{"formula": "reaction Al(CH3CH(CH2)CH3)3* → Al(CH3CH(CH2)CH3)2* + CH3CH(CH2)CH3* on Al-terminated RuAl(100) precovered with 1.9 Me-amd per nm²", "case": "1.61 nm² cell, Me-amd: N,N'-dimethylacetamidinate", "xc": "harmonic transition-state theory on optB88-vdW//rev-vdW-DF2", "remark": "the same calculation in rev-vdW-DF2 missed its lab check on clean surfaces' barriers; the barrier may be far too high, as the path may not begin at the reactant's lowest pose; the saddle has no imaginary mode on a rigid slab; may be too fast, as any rise to the separated fragments isn't counted", "base-10 logarithm of the forward reaction rate constant in s⁻¹ at 200 °C": 7.9, "base-10 logarithm of the forward reaction rate constant in s⁻¹ at 300 °C": 8.9, "base-10 logarithm of the forward reaction rate constant in s⁻¹ at 400 °C": 9.6}
{"formula": "surface decomposition of SiHBr* to SiBr* + H* on the Si termination of Mo5Si3(110)", "xc": "harmonic transition-state theory on optB88-vdW//rev-vdW-DF2", "remark": "the same calculation in rev-vdW-DF2 missed its lab check on barriers", "base-10 logarithm of the forward reaction rate constant in s⁻¹ at 200 °C": 6.3, "base-10 logarithm of the forward reaction rate constant in s⁻¹ at 300 °C": 7.4, "base-10 logarithm of the forward reaction rate constant in s⁻¹ at 400 °C": 8.2, "log10 kb (s⁻¹ per site, unit coverages) at 300 °C": 5.8}
{"formula": "transfer of one iodine atom from AlI3* to the surface, leaving AlI2*, on Br-modified Al3Sc(111) (Al/Sc-terminated, 7.7 preadsorbed Br/nm²)", "case": "simulation cell of 1.16 nm² in the surface plane", "xc": "harmonic transition-state theory on RPBE//rev-vdW-DF2", "remark": "may be too fast, as any rise to the separated fragments isn't counted; the reactant is unbound in this method, so this means little", "base-10 logarithm of the forward reaction rate constant in s⁻¹ at 200 °C": -4.2, "base-10 logarithm of the forward reaction rate constant in s⁻¹ at 300 °C": -1.3, "base-10 logarithm of the forward reaction rate constant in s⁻¹ at 400 °C": 0.7}
{"formula": "the reaction SiH2I2* → SiHI2* + H* on Si-terminated IrSi(011) (axes b < a < c) precovered with 2.5 CH2CHCH2 per nm²", "case": "1.57 nm² cell", "xc": "harmonic transition-state theory on rev-vdW-DF2", "remark": "this method missed its lab check on clean surfaces' barriers; it may split as it lands", "base-10 logarithm of the forward reaction rate constant in s⁻¹ at 200 °C": 9.5, "base-10 logarithm of the forward reaction rate constant in s⁻¹ at 300 °C": 9.9, "base-10 logarithm of the forward reaction rate constant in s⁻¹ at 400 °C": 10.2}
{"formula": "the reaction IrCl(CO)3* + Al* → Ir(CO)3* + AlCl* on Ir(111) precovered with 11.6 Al per nm²", "case": "1.03 nm² cell", "xc": "harmonic transition-state theory on r2SCAN+rVV10//rev-vdW-DF2", "remark": "the same calculation in rev-vdW-DF2 missed its lab check on clean surfaces' barriers; the surface itself rearranges; an adsorbed state may be short-lived; it may split as it lands; the layer rearranges into a higher form than its reference, and a lower one may exist; the barrier may be too high, as the path starts above the reactants' lowest state; the search may have missed a lower arrangement of the layer; the path may rise further; only an estimate, as no saddle converged; may be too fast, as any rise to the separated fragments isn't counted", "lg(kf/s⁻¹) at 200 °C, site-normalised, unit coverages": -9.4, "lg(kf/s⁻¹) at 300 °C, site-normalised, unit coverages": -5.6, "lg(kf/s⁻¹) at 400 °C, site-normalised, unit coverages": -2.8}
{"formula": "reaction SiH3N(CH3)2* → SiH2N(CH3)2* + H* on Si-terminated tetragonal MoSi2(112) precovered with 3.6 (Cp) per nm²", "case": "simulation cell of 1.65 nm² in the surface plane", "xc": "harmonic transition-state theory on optB88-vdW//rev-vdW-DF2", "remark": "the same calculation in rev-vdW-DF2 missed its lab check on clean surfaces' barriers; the layer rearranges into a higher form than its reference, and a lower one may exist; the search may have missed a lower arrangement of the layer; may be too fast, as any rise to the separated fragments isn't counted", "base-10 logarithm of the forward reaction rate constant in s⁻¹ at 200 °C": -2.7, "base-10 logarithm of the forward reaction rate constant in s⁻¹ at 300 °C": -0.5, "base-10 logarithm of the forward reaction rate constant in s⁻¹ at 400 °C": 1.0, "log10 of the reactive sticking coefficient at 300 °C, neglecting site blocking by the layer": -12.6}
{"formula": "CH3CH2I* → CH3CHI* + H* on Ru(0001) already carrying 9.8 × 10¹⁴ O adatoms/cm²", "case": "simulation cell of 1.02 nm² in the surface plane", "xc": "harmonic transition-state theory on RPBE//rev-vdW-DF2", "remark": "the layer rearranges into a higher form than its reference, and a lower one may exist", "base-10 logarithm of the forward reaction rate constant in s⁻¹ at 200 °C": -5.6, "base-10 logarithm of the forward reaction rate constant in s⁻¹ at 300 °C": -2.5, "base-10 logarithm of the forward reaction rate constant in s⁻¹ at 400 °C": -0.3, "log10 kb (s⁻¹ per site, unit coverages) at 300 °C": 6.9}
{"formula": "SiH2I–I bond-breaking step SiH2I2* → SiH2I* + I* on Si-terminated NiSi2(111) with 5.2 CH2CHCH2 nm⁻² preadsorbed", "case": "simulation cell of 1.15 nm² in the surface plane", "xc": "harmonic transition-state theory on r2SCAN+rVV10//rev-vdW-DF2", "remark": "the same calculation in rev-vdW-DF2 missed its lab check on clean surfaces' barriers; the surface itself rearranges; the layer has a lower arrangement that the search missed; the barrier may be too high, as the path starts above the reactants' lowest state; the layer rearranges into a higher form than its reference, and a lower one may exist; the search may have missed a lower arrangement of the layer; only an estimate, as no saddle converged", "base-10 logarithm of the forward reaction rate constant in s⁻¹ at 200 °C": -6.2, "base-10 logarithm of the forward reaction rate constant in s⁻¹ at 300 °C": -2.9, "base-10 logarithm of the forward reaction rate constant in s⁻¹ at 400 °C": -0.6, "log10 kb (s⁻¹ per site, unit coverages) at 300 °C": -7.7}
{"formula": "surface decomposition of Al(CH3)Cl2* to Al(CH3)Cl* + Cl* on the Al termination of Ni2Al3(10-11)", "xc": "harmonic transition-state theory on optB88-vdW//rev-vdW-DF2", "remark": "the same calculation in rev-vdW-DF2 missed its lab check on barriers", "base-10 logarithm of the forward reaction rate constant in s⁻¹ at 200 °C": 9.1, "base-10 logarithm of the forward reaction rate constant in s⁻¹ at 300 °C": 9.8, "base-10 logarithm of the forward reaction rate constant in s⁻¹ at 400 °C": 10.3, "log10 kb (s⁻¹ per site, unit coverages) at 300 °C": 11.3, "log10 of the reaction probability per gas-surface collision at 300 °C": 0.0}
{"formula": "reaction Co(iPr-amd)2* → Co(CH3CH(CH3)NC(CH3)NC(CH3)CH3)(iPr-amd)* + H* on Co/Si-terminated CoSi(100) precovered with 1.9 N(CH3)2 per nm²", "case": "1.56 nm² cell, iPr-amd: N,N'-diisopropylacetamidinate", "xc": "harmonic transition-state theory on RPBE//rev-vdW-DF2", "remark": "close to its periodic image, so may depend on the cell's size; the barrier may be far too high, as the path may not begin at the reactant's lowest pose; may be too fast, as any rise to the separated fragments isn't counted; may be bound too weakly, as this method favours another spin; the reactant is unbound in this method, so this means little", "base-10 logarithm of the forward reaction rate constant in s⁻¹ at 200 °C": -12.5, "base-10 logarithm of the forward reaction rate constant in s⁻¹ at 300 °C": -8.1, "base-10 logarithm of the forward reaction rate constant in s⁻¹ at 400 °C": -4.9}
{"formula": "reaction Hf(CH3O)(MeCp)2(NH2)* + H* → Hf(MeCp)2(NH2)* + CH3OH* on Hf/N-terminated HfN(100)", "xc": "harmonic transition-state theory on rev-vdW-DF2", "remark": "this method missed its lab check on barriers; the barrier may be too low, as DFT didn't follow the whole path; the barrier may be far too high, as the path may not begin at the reactant's lowest pose", "lg(kf/s⁻¹) at 200 °C, site-normalised, unit coverages": -20.1, "lg(kf/s⁻¹) at 300 °C, site-normalised, unit coverages": -14.2, "lg(kf/s⁻¹) at 400 °C, site-normalised, unit coverages": -10.1, "log10 kb (s⁻¹ per site, unit coverages) at 300 °C": 2.3}
{"formula": "the reaction Si2Cl6* → 2 SiCl3* on Si-terminated TaSi2(10-12) precovered with 15.7 F per nm²", "case": "1.53 nm² cell", "xc": "harmonic transition-state theory on rev-vdW-DF2", "remark": "this method missed its lab check on clean surfaces' barriers; the surface itself rearranges; the layer rearranges into a lower form than its reference; the layer has a lower arrangement that the search missed; the barrier may be far too high, as the path may not begin at the reactant's lowest pose; counts from the reactant's rearranged layer; the top may be too high, as its layer is in a higher form than the reactant's; the search may have missed a lower arrangement of the layer; may include a further rebuilding of the surface; may be too fast, as any rise to the separated fragments isn't counted; further bonds break past the saddle", "base-10 logarithm of the forward reaction rate constant in s⁻¹ at 200 °C": -31.8, "base-10 logarithm of the forward reaction rate constant in s⁻¹ at 300 °C": -24.1, "base-10 logarithm of the forward reaction rate constant in s⁻¹ at 400 °C": -18.6}
{"formula": "RhCl(CO)2* → Rh(CO)2* + Cl* on Rh-precovered Al/Rh-terminated RhAl(110) (15.8 Rh/nm²)", "case": "simulation cell of 1.01 nm² in the surface plane", "xc": "harmonic transition-state theory on rev-vdW-DF2", "remark": "this method missed its lab check on clean surfaces' barriers; the surface itself rearranges; may be too fast, as any rise to the separated fragments isn't counted", "base-10 logarithm of the forward reaction rate constant in s⁻¹ at 200 °C": 12.2, "base-10 logarithm of the forward reaction rate constant in s⁻¹ at 300 °C": 12.2, "base-10 logarithm of the forward reaction rate constant in s⁻¹ at 400 °C": 12.2}
{"formula": "reaction Ni(CH2CHCH2)(Cp)* → Ni(Cp)* + CH2CHCH2* on Ni/Si-terminated NiSi(111) precovered with 4.3 I per nm²", "case": "simulation cell of 1.16 nm² in the surface plane", "xc": "harmonic transition-state theory on r2SCAN+rVV10//rev-vdW-DF2", "remark": "the same calculation in rev-vdW-DF2 missed its lab check on clean surfaces' barriers; the layer rearranges into a higher form than its reference, and a lower one may exist; may be too fast, as any rise to the separated fragments isn't counted", "base-10 logarithm of the forward reaction rate constant in s⁻¹ at 200 °C": 2.2, "base-10 logarithm of the forward reaction rate constant in s⁻¹ at 300 °C": 4.1, "base-10 logarithm of the forward reaction rate constant in s⁻¹ at 400 °C": 5.5}
{"formula": "the reaction SiH2Cl2* → SiH2Cl* + Cl* on Ni-terminated δ-Ni2Si(100) (axes b < a < c) precovered with 2.9 PF3 per nm²", "case": "1.05 nm² cell", "xc": "harmonic transition-state theory on r2SCAN+rVV10//rev-vdW-DF2", "remark": "the same calculation in rev-vdW-DF2 missed its lab check on clean surfaces' barriers; the layer rearranges into a higher form than its reference, and a lower one may exist; it may split as it lands; the barrier may be too low, as DFT didn't follow the whole path", "base-10 logarithm of the forward reaction rate constant in s⁻¹ at 200 °C": 6.8, "base-10 logarithm of the forward reaction rate constant in s⁻¹ at 300 °C": 7.9, "base-10 logarithm of the forward reaction rate constant in s⁻¹ at 400 °C": 8.6}
{"formula": "reaction Al(CH3)2Cl* → Al(CH3)2* + Cl* on Al-terminated γ-TiAl(110) precovered with 3.7 CH3CH(CH3)O per nm²", "case": "simulation cell of 1.37 nm² in the surface plane", "xc": "harmonic transition-state theory on optB88-vdW//rev-vdW-DF2", "remark": "the same calculation in rev-vdW-DF2 missed its lab check on clean surfaces' barriers; an adsorbed state may be short-lived; the layer rearranges into a higher form than its reference, and a lower one may exist; the search may have missed a lower arrangement of the layer; no saddle, as the path falls straight to the products; may be too fast, as any rise to the separated fragments isn't counted", "base-10 logarithm of the forward reaction rate constant in s⁻¹ at 200 °C": 6.7, "base-10 logarithm of the forward reaction rate constant in s⁻¹ at 300 °C": 7.1, "base-10 logarithm of the forward reaction rate constant in s⁻¹ at 400 °C": 7.5}
{"formula": "the reaction NbF5* → NbF4* + F* on Si-terminated NbSi2(10-12) precovered with 5.2 I per nm²", "case": "1.53 nm² cell", "xc": "harmonic transition-state theory on r2SCAN+rVV10//rev-vdW-DF2", "remark": "the same calculation in rev-vdW-DF2 missed its lab check on clean surfaces' barriers; the saddle is mainly another motion than the bond's breaking; may be too fast, as any rise to the separated fragments isn't counted", "base-10 logarithm of the forward reaction rate constant in s⁻¹ at 200 °C": 7.7, "base-10 logarithm of the forward reaction rate constant in s⁻¹ at 300 °C": 8.5, "base-10 logarithm of the forward reaction rate constant in s⁻¹ at 400 °C": 9.0}
{"formula": "the reaction Zr(MeCp)2(CH3)* → Zr(MeCp)2* + CH3* on Al-terminated D023-ZrAl3(110)", "xc": "harmonic transition-state theory on rev-vdW-DF2", "remark": "this method missed its lab check on barriers", "base-10 logarithm of the forward reaction rate constant in s⁻¹ at 200 °C": 5.8, "base-10 logarithm of the forward reaction rate constant in s⁻¹ at 300 °C": 7.1, "base-10 logarithm of the forward reaction rate constant in s⁻¹ at 400 °C": 7.9, "log10 kb (s⁻¹ per site, unit coverages) at 300 °C": 4.5}
{"formula": "SiH3N(CH3)2* splitting into N(CH3)2* and SiH3* on the (111) facet of C54-TiSi2, Si-terminated, with 1.7 C6H6 per nm² preadsorbed", "case": "simulation cell of 1.82 nm² in the surface plane", "xc": "harmonic transition-state theory on rev-vdW-DF2", "remark": "this method missed its lab check on clean surfaces' barriers; the barrier may be too high, as the path starts above the reactants' lowest state; may be too fast, as any rise to the separated fragments isn't counted", "base-10 logarithm of the forward reaction rate constant in s⁻¹ at 200 °C": 9.0, "base-10 logarithm of the forward reaction rate constant in s⁻¹ at 300 °C": 9.6, "base-10 logarithm of the forward reaction rate constant in s⁻¹ at 400 °C": 10.1}
{"formula": "reaction SiCH3* + H* → CH4* + Si* on Si/Ti-terminated Ti5Si3(0001)", "xc": "harmonic transition-state theory on optB88-vdW//rev-vdW-DF2", "remark": "the same calculation in rev-vdW-DF2 missed its lab check on barriers; the program warned about an electronic state; a stray imaginary mode, so a lower structure may lie near; a lower path, on which other bonds change too, may exist; a much lower path may exist", "lg(kf/s⁻¹) at 200 °C, site-normalised, unit coverages": -27.6, "lg(kf/s⁻¹) at 300 °C, site-normalised, unit coverages": -20.2, "lg(kf/s⁻¹) at 400 °C, site-normalised, unit coverages": -15.0, "log10 kb (s⁻¹ per site, unit coverages) at 300 °C": -10.3}
{"formula": "reaction Al(EtCp)(CH3)2* → Al(CH3)2* + (EtCp)* on Al/Co-terminated CoAl(110)", "xc": "harmonic transition-state theory on RPBE//rev-vdW-DF2", "remark": "an adsorbate's ring lies on the surface, and has nearly left its metal; may include the slab's own magnetism; only an estimate, as no saddle converged", "base-10 logarithm of the forward reaction rate constant in s⁻¹ at 200 °C": 13.0, "base-10 logarithm of the forward reaction rate constant in s⁻¹ at 300 °C": 13.1, "base-10 logarithm of the forward reaction rate constant in s⁻¹ at 400 °C": 13.1}
{"formula": "reaction Rh(acac)(cod)* + O* → Rh(acac)* + cyclo[CH(O)CH2CH2CHCHCH2CH2CH]* on Rh(211) precovered with 7.9 O per nm²", "case": "1.78 nm² cell, acac: acetylacetonate, cod: 1,5-cyclooctadiene", "xc": "harmonic transition-state theory on r2SCAN+rVV10//rev-vdW-DF2", "remark": "the same calculation in rev-vdW-DF2 missed its lab check on clean surfaces' barriers; the surface itself rearranges; the layer rearranges into a higher form than its reference, and a lower one may exist; the barrier may be too high, as the path starts above the reactants' lowest state; the barrier may be too low, as DFT didn't follow the whole path; a lower path may have been missed; DFT didn't follow the whole path; the slab's lower magnetic state isn't used; may be too fast, as any rise to the separated fragments isn't counted", "lg(kf/s⁻¹) at 200 °C, site-normalised, unit coverages": -19.2, "lg(kf/s⁻¹) at 300 °C, site-normalised, unit coverages": -13.5, "lg(kf/s⁻¹) at 400 °C, site-normalised, unit coverages": -9.5}
{"formula": "the reaction cyclo[C(CH3)CH(Si)CHCHCH]* → (MeCp)* + Si* on Sc/Si-terminated ScSi(010) (axes c < a < b)", "xc": "harmonic transition-state theory on r2SCAN+rVV10//rev-vdW-DF2", "remark": "the same calculation in rev-vdW-DF2 missed its lab check on barriers; no saddle, as the path falls straight to the products", "base-10 logarithm of the forward reaction rate constant in s⁻¹ at 200 °C": 11.2, "base-10 logarithm of the forward reaction rate constant in s⁻¹ at 300 °C": 11.4, "base-10 logarithm of the forward reaction rate constant in s⁻¹ at 400 °C": 11.5, "log10 kb (s⁻¹ per site, unit coverages) at 300 °C": -2.3}
{"formula": "the reaction HfCpCl2* → HfCl2* + (Cp)* on Si-terminated HfSi(210) (axes b < c < a)", "xc": "harmonic transition-state theory on optB88-vdW//rev-vdW-DF2", "remark": "the same calculation in rev-vdW-DF2 missed its lab check on barriers; DFT didn't follow the whole path", "base-10 logarithm of the forward reaction rate constant in s⁻¹ at 200 °C": -1.1, "base-10 logarithm of the forward reaction rate constant in s⁻¹ at 300 °C": 1.5, "base-10 logarithm of the forward reaction rate constant in s⁻¹ at 400 °C": 3.2, "log10 kb (s⁻¹ per site, unit coverages) at 300 °C": 8.7}